{"compound": "potassium azide(11-20) slab", "space_group": "R-3m", "system": "8.3 Å slab", "method": "SCAN+rVV10", "remark": "doubtful: it includes the strain energy of another functional's geometry", "surface energy [J/m²]": 0.22}
{"compound": "Zn2AgAu2Sr(10-10) slab", "space_group": "P-3m1", "system": "3.9 Å slab", "method": "DFT-r2SCAN", "surface energy [J/m²]": 1.00}
{"compound": "Al2Ag2Sr(110) slab", "space_group": "P4/nmm", "system": "6.6 Å slab", "method": "PET-OMat-S (machine-learned potential)", "surface energy [J/m²]": 0.71}
{"compound": "Pd5Zn4Al", "space_group": "P4/mmm", "system": "(110) surface, 6.6 Å film", "method": "PET-OMat-S (machine-learned potential)", "surface energy [J/m²]": 1.04}